Computed values

compound	space group	case	functional	remark	result
Mo2 Se1 Te3	Pm, no. 6	2D sheet, 2 ML	PBE+D3(BJ)	-	density of states within about 0.2 eV of the Fermi energy 0.332 states/eV per atom
Co1 Ni1 Si4(11-20)	R-3m, no. 166	7.5-Å-thick slab	DFT-PBEsol	-	density of states within about 0.2 eV of the Fermi energy 0.390 states/eV per atom
C1 N1 Ti2(11-20)	R-3m, no. 166	6.0-Å-thick slab	DFT-PBEsol	-	density of states within about 0.2 eV of the Fermi energy 0.551 states/eV per atom
Ga2 In1 Mn3 Ni6(10-10)	P-3m1, no. 164	7.2-Å-thick slab	DFT-PBE	-	density of states within about 0.2 eV of the Fermi energy 0.662 states/eV per atom; spin polarisation in the vicinity of the Fermi level -13.26 %; largest local spin magnetic moment μ_spin 3.742 μB
MnP-type nickel monosilicide(110)	-	8.4-Å-thick slab	DFT-PBEsol	-	density of states within about 0.2 eV of the Fermi energy 0.382 states/eV per atom
Fe1 Mn1 Se2	P-4m2, no. 115	-	rev-vdW-DF2	-	density of states within about 0.2 eV of the Fermi energy 0.857 states/eV per atom; avg. Fermi velocity vF 2.411 10⁵ m/s; spin polarisation in the vicinity of the Fermi level 7.06 %; largest local spin magnetic moment μ_spin 1.689 μB
Ni1 Pd1(100)	C2/m, no. 12	4.3-Å-thick slab	DFT-PBE	-	density of states within about 0.2 eV of the Fermi energy 1.758 states/eV per atom; spin polarisation in the vicinity of the Fermi level -79.65 %; largest local spin magnetic moment μ_spin 0.962 μB
Ga1 Ni2 Zn1	P4/mmm, no. 123	-	DFT-r2SCAN	-	density of states within about 0.2 eV of the Fermi energy 0.512 states/eV per atom; avg. Fermi velocity vF 5.403 10⁵ m/s
Ta2MoCo9	R-3m	(0001) surface, 12.3 Å film	DFT-r2SCAN	-	density of states within about 0.2 eV of the Fermi energy 1.061 states/eV per atom
ε-Au₃In(100)	-	7.1-Å-thick slab	DFT-PBE	-	density of states within about 0.2 eV of the Fermi energy 0.439 states/eV per atom
NbPt2	Immm	(001) surface, 16.9 Å film	DFT-PBE	-	density of states within about 0.2 eV of the Fermi energy 0.770 states/eV per atom
CoNiCdGe	P4mm	-	DFT (LDA)	-	density of states within about 0.2 eV of the Fermi energy 0.576 states/eV per atom; avg. Fermi velocity vF 3.681 10⁵ m/s
Au1 Cu1 Sn2	-	slab model of the (10-10) surface, thickness ~8 Å, Sb replacing the outermost Sn atoms	DFT-PBE	-	density of states within about 0.2 eV of the Fermi energy 0.395 states/eV per atom
rock salt aluminum arsenide(001)	-	13.1-Å-thick slab	r2SCAN+D4	doubtful	density of states within about 0.2 eV of the Fermi energy 0.342 states/eV per atom
sodium thallide (NaTl)	-	slab model of the (001) surface, thickness ~8 Å, Mg replacing the outermost Na atoms	DFT-PBEsol	-	density of states within about 0.2 eV of the Fermi energy 0.690 states/eV per atom
Ga1 In1 Li3	-	slab model of the (11-20) surface, thickness ~9 Å, Al replacing the outermost In atoms	DFT-PBE	-	density of states within about 0.2 eV of the Fermi energy 0.287 states/eV per atom
Mo1 Ni4 V1(100)	C2/m, no. 12	4.2-Å-thick slab	DFT-PBE	-	density of states within about 0.2 eV of the Fermi energy 1.198 states/eV per atom
dhcp copper(10-10)	-	6.7-Å-thick slab	DFT (LDA)	doubtful: the k-mesh, or the interpolation on it, may be too coarse	density of states within about 0.2 eV of the Fermi energy 0.375 states/eV per atom
CoAg	P-6m2	(11-20) surface, 4.0 Å film	DFT-PBEsol	-	density of states within about 0.2 eV of the Fermi energy 1.006 states/eV per atom; spin polarisation in the vicinity of the Fermi level -63.87 %; largest local spin magnetic moment μ_spin 1.908 μB
Ta3 Ti1(110)	Fm-3m, no. 225	7.0-Å-thick slab	DFT-PBE	doubtful	density of states within about 0.2 eV of the Fermi energy 1.651 states/eV per atom
dihafnium silicide (Hf₂Si)	-	slab model of the (101) surface, thickness ~10 Å, Ga replacing the outermost Si atoms	DFT-PBE	-	density of states within about 0.2 eV of the Fermi energy 0.764 states/eV per atom
S1 Se1 Ti1	P6₃mc, no. 186	2D sheet, 2 ML	PBE+D3(BJ)	-	density of states within about 0.2 eV of the Fermi energy 0.255 states/eV per atom
Ir1 Pt1 Si2(001)	P2₁/m, no. 11	6.0-Å-thick slab	r2SCAN+SOC	-	density of states within about 0.2 eV of the Fermi energy 0.346 states/eV per atom
Co2 Hf1 Si2(100)	I4/mmm, no. 139	5.5-Å-thick slab	DFT-r2SCAN	-	density of states within about 0.2 eV of the Fermi energy 0.945 states/eV per atom
N3 Nb1 Ta2(010)	Imm2, no. 44	4.5-Å-thick slab	PW91	-	density of states within about 0.2 eV of the Fermi energy 0.698 states/eV per atom
tin (Sn)	P6₃/mmc, no. 194	(0001) slab, 15.3 Å film with H-terminated surfaces	RPBE	doubtful	density of states within about 0.2 eV of the Fermi energy 0.023 states/eV per atom
Re1 Se4 W1	Cm, no. 8	2D sheet, 1L	PBE+rVV10L	-	density of states within about 0.2 eV of the Fermi energy 0.374 states/eV per atom
CdI2-type cobalt dioxide	-	-	rev-vdW-DF2	-	density of states within about 0.2 eV of the Fermi energy 0.909 states/eV per atom; avg. Fermi velocity vF 1.639 10⁵ m/s; spin polarisation in the vicinity of the Fermi level -41.20 %; largest local spin magnetic moment μ_spin 0.500 μB
As1 P1 Ta2(100)	Imm2, no. 44	6.7-Å-thick slab	DFT (LDA)	-	density of states within about 0.2 eV of the Fermi energy 0.491 states/eV per atom
rutile MoO2	P42/mnm	(100) surface, 11.7 Å film	DFT-PBE	-	density of states within about 0.2 eV of the Fermi energy 0.379 states/eV per atom; spin polarisation in the vicinity of the Fermi level 30.87 %; largest local spin magnetic moment μ_spin 1.067 μB
C2 Mo1 Si1	P3m1, no. 156	-	PW91	doubtful	density of states within about 0.2 eV of the Fermi energy 0.285 states/eV per atom
Co1 Rh1(001)	C2/m, no. 12	3.9-Å-thick slab	DFT-PBEsol	-	density of states within about 0.2 eV of the Fermi energy 1.448 states/eV per atom; spin polarisation in the vicinity of the Fermi level -27.75 %; largest local spin magnetic moment μ_spin 1.954 μB